DFT results

Q: What does hybrid DFT (HSE06) give for the sulfur-boron pair (S_O–B_Si) in α-quartz SiO2 (charge 0, spin 1/2, about C1 symmetry, nucleus: O with 1 B at 1.37 Å and 1 Si at 1.60 Å, 2.96 Å from the atom with the most spin)?
A: The ¹⁷O isotropic hyperfine coupling constant is -3.98 MHz, the ¹⁷O dipolar hyperfine coupling T (A∥ = a_iso + 2T) is -3.80 MHz, the e²qQ/h for ¹⁷O is -6.40 MHz, the EFG asymmetry (Vxx − Vyy)/Vzz is 0.50, the ∫(ρ↑ − ρ↓) dV over the atom's Voronoi cell is 0.024 electrons and the s-projected spin magnetization within the atom's PAW sphere is 0.001 electrons.

Task: estimate the optB88-vdW on rev-vdW-DF2 geometries result for an ordered monolayer of the phosphonic acid C11H26NO3P (R-PO(OH)2 → RPO3H* + H*, R = 11-aminoundecyl, H* on a surface anion) on bare monoclinic HfO2(001) (2.53 molecules per nm², 2 per cell) (remark: not checked against measurements; the surface may rebuild to a lower form; protons moved, so the layer isn't quite the equation's product; includes a rearrangement of the surface).
Answer: ΔE_rxn per molecule (vs uncoated surface + gas, negative if favourable) -5.05 eV